YPt2Al (P63/mmc), (10-10) surface, 11.2 Å film
functional: GAM
remark: doubtful: it includes the strain energy of another functional's geometry
specific surface energy: 1.7 J/m2

Al1 Fe1 Mn1 Nb1(110) surface (F$\bar{4}$3m), 10.4 Å film
functional: PBEsol
average nearest-neighbor distance: 2.500 angstrom
slab thickness between the outermost nuclei: 8.504 angstrom
minimum atomic pair distance r$_{min}$: 2.444 angstrom

Al5 Rh1 Ru4(101) surface (P4/m), 10.8 Å film
functional: r2SCAN
theoretical energy gap: 0.0 eV

Al1 Ga1 In1 Sb3 (Pm), neutral $\mathrm{Vac_{In}}$ (site 2 of 2), 48-atom cell
functional: r2SCAN
average outward displacement of the defect's nearest neighbors: -0.436 angstrom
maximum host-atom displacement: 0.594 angstrom

HfSiC2 (Pmc21), neutral Si vacancy, 32-atom cell, from the pure elements
functional: HSE06
E$_{f}$: 5.0 eV

Ni9 Pd2 Pt1 (P4/mmm), $\mathrm{Zn_{Pt}}$, 1 in 4
functional: r2SCAN+rVV10
DOS near E$_{F}$ (about ±0.4 eV): 1.079 states/eV per atom
spin polarisation of the electronic states near the Fermi level: -72.50 %
total spin magnetic moment of the cell: 31.46 μ_B
largest local magnetic moment (spin contribution): 0.873 μ_B

Sr2MgPt4Ga3 (P-4m2), neutral Pt-on-Ga antisite (8-fold site), 40-atom cell
functional: r2SCAN
DOS near E$_{F}$ (about ±0.4 eV): 0.423 states/eV per atom

Co1 Ga2(010) surface (Fddd), 8.7 Å film
functional: HSE06
DOS near E$_{F}$ (about ±0.2 eV): 0.474 states/eV per atom

Hf1 N6 Nb3 Ta2 (P$\bar{6}$m2)
functional: GAM
DOS near E$_{F}$ (about ±0.4 eV): 0.235 states/eV per atom

Hg1 O4 W1 (C2/c), $\mathrm{Ga_{Hg}}$, 1 in 4
functional: HSE06
theoretical largest energy gap near the Fermi level: 3.424 eV
theoretical HOMO-LUMO energy gap ΔE$_{HL}$: 0.000 eV

Ca1 O2 Sr1(110) surface (P4/mmm), 7.4 Å film
functional: PET-MAD-S 1.6 (machine-learned potential)
specific surface energy: 0.6 J/m2

Ba2SrMg (P4/mmm), Pb substituting for Mg, 1 in 8
functional: optPBE-vdW
DOS near E$_{F}$ (about ±0.4 eV): 1.283 states/eV per atom

1T-ZrTe$_{2}$, $\mathrm{Sr_{Zr}}$, 1 in 9
functional: r2SCAN+rVV10
cell length a: 4.062 angstrom
lattice parameter c: 6.652 angstrom
mean dopant-site bond length (CN = 6): 3.148 angstrom
per-atom volume change ΔV/V$_{0}$: 2.779 %

Al2 As1 Ga1 In1 P3 (Pm)
functional: PBEsol+D3(BJ)
hole effective mass (harmonic mean over directions): 0.286 m0

rhombohedral Sb2Te3 (R-3m), Mn substituting for Sb, 1 in 14
functional: r2SCAN+rVV10
cell length a: 4.254 angstrom
lattice parameter c: 30.86 angstrom
mean dopant-site bond length (CN = 6): 2.924 angstrom
per-atom volume change ΔV/V$_{0}$: -1.681 %

Cr3 V2 W1(100) surface (Cmmm), 8.3 Å film
functional: HSEsol
work function Φ: 4.9 eV

Au3 Pt1(11$\bar{2}$0) surface (P$\bar{6}$m2), 8.4 Å film
functional: HISS
remark: doubtful: it includes the strain energy of another functional's geometry
specific surface energy: 1.3 J/m2

Mg1 Sn1 Zr6 (P$\bar{6}$m2), $\mathrm{Ga_{Sn}}$, 1 in 6
functional: HSE06
DOS near E$_{F}$ (about ±0.4 eV): 0.678 states/eV per atom

Br4 In1 K3(100) surface (I4/mmm), 9.8 Å film
functional: r2SCAN
specific surface energy: 0.1 J/m2

Ba2 Ge3 Pd1 Zn4 (C222), $\mathrm{Ga_{Zn}}$ (site 3 of 3), 1 in 12
functional: PBEsol
DOS near E$_{F}$ (about ±0.4 eV): 0.309 states/eV per atom

Hf2Ni3CuAl2 (P3m1), (11-20) surface, 10.2 Å film
functional: HSE06
work function Φ: 4.4 eV

K2 O6 Ta1 Zr1 (Fm$\bar{3}$m)
functional: HSEsol
DOS near E$_{F}$ (about ±0.4 eV): 0.378 states/eV per atom

Sr8Te3Se3 (C2/m)
functional: r2SCAN
ρ: 4.107 g/cm^3
average nearest-neighbor distance: 3.204 angstrom
cell length a: 29.82 angstrom
length of lattice vector b: 4.544 angstrom
lattice parameter c: 7.910 angstrom
conventional-cell β: 95.05 °

Hf2NiP (P-1), Se substituting for P, 1 in 8
functional: PBEsol
DOS near E$_{F}$ (about ±0.4 eV): 0.634 states/eV per atom